{"compound": "Cu4B4TeSSe6", "space_group": "P1", "method": "hybrid DFT (HSE06)", "volume per atom [Å³/atom]": 17.1}
{"compound": "Au5Ge", "space_group": "R32", "method": "optB88-vdW", "volume per atom [Å³/atom]": 18.4}
{"compound": "Ba6ZrO8", "space_group": "Fm-3m", "method": "DFT (PBEsol)", "volume per atom [Å³/atom]": 20.3}
{"compound": "PdPt5B2", "space_group": "Immm", "method": "hybrid DFT (HSE06)", "volume per atom [Å³/atom]": 13.4}